[PBEsol] monoclinic Hf3Zr2CrN6 [#10]: shortest N–neighbor distance in the first coordination shell = 2.141 Å, longest N–X distance (X = first-shell neighbor) = 2.312 Å
[PBEsol] tetragonal FePt4Ni4 [#139], uniaxial ε_[100] = -2.4%, ε⊥ = 0: average DOS within approximately ±0.2 eV of the Fermi level = 0.958 states/eV per atom, spin polarization P close to the Fermi level = -21.12 %, largest local spin magnetic moment μ_spin = 2.914 μ_B, strain energy = 10.31 meV/atom, uniaxial stress (tension positive) = -10.97 GPa
[PBEsol] tetragonal FeIr6Al [#123], up-up-down spin configuration: average DOS within approximately ±0.4 eV of the Fermi level = 0.950 states/eV per atom, spin polarization P close to the Fermi level = 5.31 %, largest local spin magnetic moment μ_spin = 2.224 μ_B
[LDA] tetragonal PtAgRu6 [#123], same cell size and shape as PtAgCu6: average DOS within approximately ±0.2 eV of the Fermi level = 1.084 states/eV per atom
[PET-OMat-S (machine-learned potential)] Zr4TiVN6 [Amm2] (remark: without LO-TO splitting): highest phonon wavenumber at q = 0 (without LO–TO splitting) = 669 1/cm
[optB88-vdW] orthorhombic Zr4In2AlGa [#65], -1% (001) biaxial strain (remark: doubtful: the average over energy may be far from the value at the Fermi level itself, and can even change the other way): average DOS within approximately ±0.4 eV of the Fermi level = 0.679 states/eV per atom
[LDA] trigonal MoTaSeTe3 [#156]: magnetic moment per atom = 0.00 μB/atom
[PBEsol] AlB2-type VB2 [P6/mmm], -1.6% biaxial strain in the (0001) plane: average DOS within approximately ±0.2 eV of the Fermi level = 0.398 states/eV per atom, ⟨vF⟩ = 5.012 10⁵ m/s, strain energy = 9.586 meV/atom, mean in-plane stress (negative in compression) = -13.06 GPa